According to r²SCAN, Ga2CoMn (space group P4/mmm) has an elastic constant C11 of 233 GPa, an elastic constant C12 of 74.6 GPa, an elastic constant C13 of 92.3 GPa, an elastic constant C33 of 179 GPa, an elastic constant C44 of 89.3 GPa and an elastic constant C66 of 90.3 GPa.
According to r²SCAN, InSrBa2 (space group P4mm) has a bulk modulus B of 15 GPa.
According to r²SCAN, BaLaAuSi3 (space group Fmmm) has a real permittivity ε′ at 633 nm of 9.7 and an imaginary part of the relative permittivity at 633 nm of 18.
At the r²SCAN level, Y3Pd3InAl2 (space group Amm2) shows a dNN(Pd–Al) of 2.60 Å, a dNN(Pd–In) of 2.80 Å and a dNN(Y–Pd) of 2.89 Å.